Computed values

compound & system & functional & remark & reaction energy for Si doping from alpha-cristobalite, expelling monoclinic-phase HfO2 [eV per Si] \\
\hline
unsupported (001) nanosheet comprising 6 cationic layers of m-HfO2 (P21/c) & 2×1 cell, bare, doped with 1 Si for Hf per 53 Å² cell, dopants in the middle layers & one-shot HSE06 on r2SCAN+rVV10 orbitals and geometries & not checked against measurements & 1.839 \\